DFT results

When In2O3-SnO2-WO3 glass (molar ratio 35.1:39.2:25.7) is calculated with r2SCAN+rVV10 (remark: a learned potential made the glass), the dens. is 6.819 g/cm3, the Young's modulus (Y) is 99.3 GPa, the average cation CN is 5.64, the mean bond distance is 2.071 Å and the formation energy per atom (E_form) is -1.89 eV/atom.
We ran DFT-r2SCAN on amorphous Ta75La25 oxide (remark: a learned potential made the glass) and found that its dielectric constant κ (static) is 22.1.